Simulation summary

At the r2SCAN meta-GGA level, tetragonal Au₂CaSi₂ (I4/mmm, #139) shows a ΔHf of -0.51 eV per atom.

According to DFT (PBE), LaYSiCl (P3m1) has a ΔHf of -1.12 eV per atom.

According to r²SCAN+D4, tetragonal AgXeI (P4/nmm, #129) has a ΔHf of -0.22 eV per atom.

At the r2SCAN meta-GGA level, HfVMoGa4 (I-4m2) shows a ΔHf of -0.35 eV per atom.

At the r2SCAN meta-GGA level, cubic BeRh₃Pa (Pm3̄m, #221) shows a ΔHf of -0.76 eV per atom.

According to r2SCAN meta-GGA, orthorhombic WVSi₄ (F222, #22) has a ΔHf of -0.31 eV per atom.

According to r2SCAN meta-GGA, orthorhombic ZnCuNi (Imm2, #44) has a ΔHf of -0.11 eV per atom.

According to r²SCAN+rVV10, orthorhombic ScZnCsTe₃ (Cmcm, #63) has a ΔHf of -1.20 eV per atom.